First-principles data

compound, symmetry, theory, result
perovskite neodymium manganite, -, r2SCAN+U shifted to the HSE06 gap, refractive index for 589 nm light polarised parallel to the a-axis 2.53; RI at 589 nm (along b) 2.39; nc(589 nm) 2.63
TaK2O3F, I4mm, r2SCAN shifted to the HSE06 gap, n(E ⊥ c) at 589 nm 1.83; nc(589 nm) 1.77
Zr2Ni2GaSb, I-42d, r2SCAN shifted to the HSE06 gap, n(E ⊥ c) at 589 nm 4.47; nc(589 nm) 4.89
PuMg2Rb3Cl9, P-3m1, r2SCAN+rVV10 shifted to the HSE06 gap, n(E ⊥ c) at 589 nm 1.94; nc(589 nm) 1.87
C18H12Br2, P21/c, r2SCAN+rVV10 shifted to the HSE06 gap, refractive index at 5° from [001] at a wavelength of 589 nm 2.08; RI at 589 nm (along b) 2.51; 589 nm index of refraction with vibration direction approximately normal to (100) 2.51
Bi3O4Br, Pnna, r2SCAN shifted to the HSE06 gap, refractive index for 589 nm light polarised parallel to the a-axis 2.37; RI at 589 nm (along b) 2.33; nc(589 nm) 2.35
CuTiPS5, P-1, r2SCAN+rVV10 shifted to the HSE06 gap, principal refractive index at 589 nm approximately along b* 2.98; index of refraction at 589 nm almost perpendicular to the ab-plane 3.33; refractive index for 589 nm light polarised parallel to the a-axis 3.83
V2PaCsO8, P-3m1, r2SCAN shifted to the HSE06 gap, n(E ⊥ c) at 589 nm 1.87; nc(589 nm) 1.93